Simulation summary

monoclinic zirconia [P2_1/c, No. 14], point defect Ti_Zr, charge +1, spin 1/2, about C1 symmetry, nucleus: Ti with 7 O at 1.86 to 2.29 Å, part of the defect, 2.07 Å from the atom with the most spin / HSE06 hybrid DFT (remark: not checked against measurements; a lower, rearranged state exists) / quadrupole coupling eQVzz/h of ⁴⁷Ti: 15.9 MHz / field-gradient asymmetry η: 0.20
the reaction Al(C2H5)2* + RhCl(PF3)2* → Al(C2H5)2Cl* + Rh(PF3)2* on Al/Rh-terminated RhAl(110) / harmonic transition-state theory on rev-vdW-DF2 (remark: this method missed its lab check on barriers; only an estimate, as no saddle converged) / log10 of the forward rate constant in s⁻¹ (200 °C, per site at unit coverages): 9.5 / log10 of the forward rate constant in s⁻¹ (300 °C, per site at unit coverages): 10.0 / log10 of the forward rate constant in s⁻¹ (400 °C, per site at unit coverages): 10.4 / log10 of the backward rate constant in s⁻¹ (300 °C, per site at unit coverages): 2.6